SnNi₂Se₃(0001) surface (P-3m1, #164), 5.1 Å thick film
functional: r2SCAN
work function φ: 4.21 eV

Ca₃ZnO (R-3m, #166), Al replacing Zn, sublattice concentration 1/7
functional: r2SCAN
density of electronic states g(E) within roughly 0.4 eV on either side of the Fermi level: 0.534 states/eV per atom

Nb2W2Mo3 (C2/m), (001) surface, 14.1 Å film
functional: PET-MAD-S 1.6 (machine-learned potential)
surface energy σ: 3.47 J m-2

ZnSe (Pmmn), (010) surface, 18.4 Å film
functional: r2SCAN
conduction band minimum below the vacuum level: 3.78 eV
experimental value: ZnSe (cubic, F-43m): electron affinity 4.09 eV